Task: estimate the PBE0-D3(BJ)//ωB97X-D3(BJ) result for the gas-phase dissociative electron attachment e⁻ + Si(nBu)F3 → Si(nBu)F2 + F⁻ (remark: not checked against measurements).
Answer: thermochemical threshold energy at 0 K 3.56 eV

Task: estimate the r2SCAN+rVV10 result for a free-standing (110) film of 4 cation layers cut from non-polar orthorhombic (Pbcn) HfO2 (indexed on a 4.9 × 5.7 × 5.2 Å cell, with 2 H2O taken up on each face per 39 Å² cell) (remark: not checked against measurements; sensitive to the arrangement of H).
Answer: magnitude of the difference between its faces' vacuum levels 0.01 eV and change in ionisation energy from the bare film (from the bulk band edge, mean of both faces) 0.33 eV

Q: What does transition-state theory on rev-vdW-DF2//r2SCAN+rVV10 give for pinacolborane adsorbed on bare Cu(111) (0.88 nm² cell) (remark: this method missed its lab check on desorption)?
A: The Arrhenius activation energy of molecular desorption (250 °C) is 0.39 eV, the log10 of the rate constant of molecular desorption in s⁻¹ (150 °C) is 11.9 and the log10 of the rate constant of molecular desorption in s⁻¹ (250 °C) is 12.8.

Task: estimate the DFT (r2SCAN) result for an H atom (neighbours Ga at 1.66 Å (which has 3 O), In at 1.97 Å (5 O); nearest O at 2.61 and 2.69 Å) at an O vacancy holding one H (charge +1; as H on metal; the missing O was bonded to 2 In and 1 Ga; nearest metals Ga at 1.9 Å, In at 2.2 Å, In at 2.4 Å, Ga at 3.0 Å and Ga at 3.4 Å) in amorphous In-Ga mixed oxide with a molar In-to-Ga ratio of 1:2 (remark: such values missed their lab check, which had only other elements; a learned potential made the glass).
Answer: quadrupole coupling C_Q of ²H 0.069 MHz and field-gradient asymmetry η 0.26

Q: What does rev-vdW-DF2 give for TMA/RuAl(110) (clean surface) (coverage 1.00 per nm², intact)?
A: The shortest bond from adsorbate Al to surface Ru is 2.52 Å.

Q: What does HSE06-D3(BJ)//r2SCAN+rVV10 give for the etch step (*Si)2(*SiI)SiI + I(g) → (*Si)2SiI2 + *SiI• (I• breaking the Si-Si dimer bond) on (2×1)-reconstructed Si(100) carrying one I on every dimer atom (1.18 nm² cell) (remark: not checked against measurements; a ligand bridges two atoms, which the equation doesn't show; includes the strain of a crowded layer; its electronic state is in doubt; without the halogen atom's spin-orbit coupling)?
A: The reaction energy (from the separated reactants to the product) is 0.74 eV.

Q: What does ωB97M-V//r2SCAN+rVV10 give for SiH4 adsorbed on bare monoclinic ZrO2(001) (coverage 0.93 per nm², reacted: split into SiH3 (on O and Zr) and H (on Zr), 1 Si-H bond opened) (remark: not checked against measurements; the surface is metastable, as it has a lower form; other products may be lower)?
A: The reactive adsorption energy from the gas (negative if exothermic) is -1.95 eV.

Q: What does optB88-vdW//rev-vdW-DF2 give for the (112) facet of tetragonal intermetallic NbAl3 (#139) (axes: 3.8 × 3.8 × 8.6 Å) (remark: not checked against measurements)?
A: The work function is 4.44 eV.

Task: estimate the r2SCAN+rVV10 result for SF6 adsorbate on the (0001) surface of α-quartz SiO2 with a geminal silanol coverage of 9.7 per nm² (coverage 0.70 per nm², intact).
Answer: shortest nonbonded distance from adsorbate F to surface Si 3.19 Å and largest change in S-F bond length on adsorption 0.011 Å

Q: What does r2SCAN ΔSCF on HSE06 geometries give for an O atom (bonded to 1 Sn at 1.97 Å, 1 In at 2.15 Å and 2 Zn at 2.15 to 2.25 Å; bonded to the added Sn; 3.6 Å into the amorphous InGaZn4O7 from the interface) at Sn on Zn's site with added H (charge +3; 3.3 Å into the amorphous InGaZn4O7 from the interface) in a stack of non-crystalline Al2O3 layer over a non-crystalline InGaZn4O7 underlayer (remark: atoms' shifts narrowly missed their lab check; one small model of the interface)?
A: The core-level O 1s binding-energy shift (relative to the same atom without the defect) is 1.49 eV.

Q: What does r2SCAN+SOC + Boltzmann transport with a constant mean free path give for orthorhombic intermetallic Sr3Sn5 (#63) (r2SCAN structure, axes b < a < c) (remark: the same calculation in r2SCAN missed its lab check)?
A: The apparent carrier density from the size of the mean Hall coefficient at 295 K is 2.54 ×10²² cm⁻³ and the Hall mobility at 295 K per nm of mean free path is 0.724 cm²/(V s).

Task: estimate the transition-state theory with Eckart tunneling on PBE0-D3(BJ)//ωB97X-D3(BJ) result for the gas-phase reaction HfCpCl3 + Si(OH)2(OSiH3)2 → Hf(OSi(OH)(OSiH3)2)Cl3 + CpH (second reactant: a molecular model of a geminal silanol; surface modeled: silica) (remark: not checked against measurements; another of the model's groups binds in the highest saddle, which may lie too low; part of the path wasn't followed, so the barrier may be higher).
Answer: log10 of the rate constant in cm³ molecule⁻¹ s⁻¹ (100 °C, high-pressure limit) -23.2, log10 of the rate constant in cm³ molecule⁻¹ s⁻¹ (200 °C, high-pressure limit) -22.1, log10 of the rate constant in cm³ molecule⁻¹ s⁻¹ (300 °C, high-pressure limit) -21.4 and log10 of the rate constant in cm³ molecule⁻¹ s⁻¹ (400 °C, high-pressure limit) -20.8

Q: What does r2SCAN+rVV10//rev-vdW-DF2 give for the reaction CH3CH(O)CH2NCH* → CH3CH(O)CH2NC* + H* on Ni-terminated δ-Ni2Si(100) (axes b < a < c) (remark: not checked against measurements)?
A: The reaction energy (each species adsorbed separately) is 0.22 eV.

Q: What does DFT (LDA) give for Zn0.67Mg0.33O:S (wurtzite, 2.08% of anion sites substituted) (stress-free, one quasi-random Zn32Mg16O47S cell, single domain) (remark: the same calculation in r2SCAN+rVV10 missed its lab check)?
A: The piezoelectric constant d33 is 15.0 pm/V, the piezoelectric constant d31 is -7.0 pm/V, the piezoelectric constant d15 is -11.7 pm/V and the piezoelectric constant d33,f of a clamped film (along c) is 7.25 pm/V.

Q: What does transition-state theory on optB88-vdW//r2SCAN+rVV10 give for the reaction [C6H5N]H* + Ru(EtCp)(dmpd) → [C6H5N]Ru(EtCp)* + Hdmpd (Ru(EtCp)(dmpd) = (2,4-dimethylpentadienyl)(ethylcyclopentadienyl)ruthenium) at a full inhibitor layer of aniline (bound by aniline → C6H6N* + ½ H2; 4.5 per nm²) on bare TiN(100) slab (1.78 nm² cell, gas at 10 Pa) (remark: not checked against measurements; from a constrained structure, not a true saddle; its electronic state is in doubt; the final products' energy is unknown; with estimated vibrations)?
A: The log10 of the net rate per site in s⁻¹, ignoring competing reactions (150 °C) is -78.2, the log10 of the net rate per site in s⁻¹, ignoring competing reactions (250 °C) is -63.6 and the log10 of the net rate per site in s⁻¹, ignoring competing reactions (350 °C) is -53.6.

Q: What does harmonic transition-state theory on r2SCAN+rVV10//rev-vdW-DF2 give for the reaction Ti(CH3)(Cp)* → Ti(CH3)* + (Cp)* on Si-terminated C49-TiSi2(021) (axes a < c < b) (remark: the same calculation in rev-vdW-DF2 missed its lab check on barriers; a much lower path may exist; DFT didn't follow the whole path)?
A: The log10 of the forward rate constant in s⁻¹ (200 °C) is -4.5, the log10 of the forward rate constant in s⁻¹ (300 °C) is -1.3, the log10 of the forward rate constant in s⁻¹ (400 °C) is 1.0 and the log10 of the backward rate constant in s⁻¹ (300 °C, per site at unit coverages) is 7.8.

Task: estimate the ωB97M-V/SMD//B3LYP-D4 result for the aqueous cleavage of the Si-H bond of Si(SiH3)(SnH3)(OH)-H (a cluster model of SiGeSn) by OH⁻ (3 further explicit waters, etchant at 1 mol/L, associative path) (remark: this method missed its lab check).
Answer: Gibbs energy of the reactant complex relative to the separated reactants (25 °C) -17.6 kJ/mol, Gibbs energy of the first transition state relative to the separated reactants (Si-O forms, 25 °C) 33.1 kJ/mol, Gibbs energy of the first intermediate relative to the separated reactants (adduct, 25 °C) 10.4 kJ/mol, Gibbs energy of the second transition state relative to the separated reactants (Si-H breaks, 25 °C) 37.7 kJ/mol, Gibbs energy of the second intermediate relative to the separated reactants (with the bond broken and a new group on the center, 25 °C) 21.3 kJ/mol and Gibbs energy of the product complex relative to the separated reactants (25 °C) -84.1 kJ/mol

Task: estimate the LAK on r2SCAN geometries result for an In atom (bonded to 6 O at 2.06 to 2.52 Å) in amorphous InGaZnO_x (In/Ga/Zn molar ratio 4/1/1) (defect-free, quenched sample 2) (remark: such values missed their lab check, which had only other elements; a learned potential made the glass; the sign means little, as η is near 1).
Answer: quadrupole coupling C_Q of ¹¹⁵In 313 MHz

Task: estimate the rev-vdW-DF2 result for Ru(CO)3(a) → Ru(CO)2(a) + CO(a) on the ruthenium (0001) surface (remark: this method puts whole depositions too far uphill).
Answer: reaction energy (each species adsorbed separately) -0.11 eV

Task: estimate the DFT (PBEsol) result for rutile-phase TiO2 ((111) film at -2% biaxial strain, space group Cm, the ideal rutile cell's axes a ≤ b) (remark: the same calculation in r2SCAN+rVV10 missed its lab check; functionals disagree on whether it's polar; the cell is polar, so this may be a frozen ferroelectric's response; its symmetry isn't settled; r2SCAN+rVV10 missed a lab check of how strain shifts anatase's soft mode; undoped rutile TiO2 comes out much too soft).
Answer: soft-mode frequency along a 61 cm-1, soft-mode frequency along b 61 cm-1, soft-mode frequency along c 61 cm-1, soft-mode share of the ionic permittivity along a 0.50, soft-mode share of the ionic permittivity along b 0.50 and soft-mode share of the ionic permittivity along c 0.54

Task: estimate the ωB97M-V/SMD//B3LYP-D4 result for the TS2 structure for aqueous-phase Si–O scission of Si(OSiH3)F2-OSiH3 (a molecular model of SiO2) by the NH2O⁻ anion (3 further explicit waters, etchant at 1 mol/L, associative path; at this point: Si-O forms).
Answer: Si-O Wiberg bond order (bond to the leaving group) 0.59, intrinsic atomic orbital charge on the central Si 1.91 e, intrinsic atomic orbital charge on the leaving O -1.03 e and Si-O Wiberg bond order (forming bond) 0.11

Q: What does r2SCAN molecular dynamics give for the recoil ejection of O from the surface of bare α-Al2O3(1-102) (kick along the outward normal to the O atom, which has 3 O-Al bonds to the surface and is outermost, 1.22 nm² cell at 0 K, one trajectory after a recoil of 11.69 eV)?
A: The gain in potential energy (at 58.03 fs) is 10.11 eV and the gain in potential energy (at 73.91 fs) is 10.13 eV.

Q: What does a mean-field microkinetic model on r2SCAN+rVV10//rev-vdW-DF2 (worse than guessing on published processes) give for thermal ALD of CuAl2 on Al-terminated θ-CuAl2(001) from Cu(P(CH3)3)(acac), then Al(CH3)3 (doses: 10 Pa for 2 s then 100 Pa for 10 s, with 5 s purges, acac: acetylacetonate) (remark: this model missed its lab check; the precursor already loosens a ligand as it lands; the model has no sink for the precursor's carbon, so any that stays limits growth; saturation is unsure, as dense layers rebuild the surface; the cycles deposit an excess of the co-reactant's metal, with solid C favoured; the co-reactant alone keeps depositing its own metal)?
A: The net Al growth per cycle (400 °C) is 69 atoms/nm² and the net Cu growth per cycle (400 °C) is 0.14 atoms/nm².

Q: What does r2SCAN+rVV10//rev-vdW-DF2 give for H adatom overlayer on Rh(111) (1.01 nm² cell) (remark: the slab's lower magnetic state isn't used)?
A: The mean formation energy per adsorbate (13.9 per nm², against H2(g)) is -0.62 eV, the mean formation energy per adsorbate (15.9 per nm², against H2(g)) is -0.62 eV, the mean formation energy per adsorbate (19.9 per nm², against H2(g)) is -0.46 eV and the mean formation energy per adsorbate (23.8 per nm², against H2(g)) is -0.38 eV.